First-principles data

* Cs$_4$Sn$_2$Cl$_4$IBr$_3$ in No. 38: HSE06 calculated bandgap 2.16 eV
* LaSiTe$_3$ in No. 162: revM06 calculated bandgap 2.93 eV